Calculated properties

We ran DFT-r2SCAN on an O atom (neighbours Ga at 1.88 Å (which has 4 O), In at 2.13 Å (6 O), In at 2.15 Å (5 O); 2.44 Å from the defect) at an O vacancy holding one H (charge +1; as H on metal; the missing O was bonded to 3 In and 1 Zn; nearest metals In at 2.1 Å, In at 2.1 Å, In at 2.5 Å, Zn at 2.7 Å and Ga at 3.1 Å) in amorphous phase of InGaZnO4 (3 K/ps quench) (remark: not checked against measurements; a learned potential made the glass; without the cell's charged background, about 0.2 eV higher per unit of positive charge; with the core hole its sign may differ) and found that its initial-state O 1s core-level binding energy shift relative to the O average in the defect-free film is 0.02 eV and its defect-induced initial-state shift in the O 1s binding energy of the same atom is 0.48 eV.